Computed values

- Nb2MnFe3 [P63/mmc]: DFT-r2SCAN average energy of a set of vacancies 2.28 eV
- TbNi2Ge2(105) surface [No. 139], NSP calculation: DFT-r2SCAN workfunction 3.9 eV
- Sc3Pt4Al7 [No. 12], neutral Al-site vacancy: DFT-r2SCAN change in net magnetic moment per vacancy 0.00 μB
- ZrPd6Bi [No. 123]: DFT-r2SCAN computed Eg 0.0 eV
- GdBiTe3 [No. 160]: DFT-HSE06 computed Eg 1.4 eV
- monoclinic Co4Al13 [C2/m], (100) surface, no spin: DFT-r2SCAN workfunction 4.2 eV
- Heusler Fe2VAl: DFT-PBEsol ΔEf -0.5 eV atom⁻¹
- SrCa4O5 [I4/m]: DFT-HSE06 ΔEf -2.9 eV atom⁻¹
- BaBe2(BO3)2 [No. 70]: DFT-r2SCAN ΔEf -3.0 eV atom⁻¹
- Rb3TcN3 [No. 14]: DFT-HSE06 computed lowest direct bandgap 2.31 eV
- Mg3NiRh2(110) surface [No. 65]: DFT-r2SCAN workfunction 3.9 eV
- Dy2Cu2Sn(201) surface [No. 127]: DFT-r2SCAN r2SCAN molecular adsorption energy of H2O -0.98 eV
- Rb2W(O2)4 [No. 14]: r2SCAN+rVV10 incompressibility 29 GPa
- Zn2SnSiAs4(101) surface [No. 82]: r2SCAN+rVV10 (remark: may be polar) γ_surf 1.0 J/m²
- Hf3AlC [No. 63]: DFT-PBEsol incompressibility 149 GPa
- Sc4CoPt3 [No. 47]: DFT-r2SCAN ΔEf -1.1 eV atom⁻¹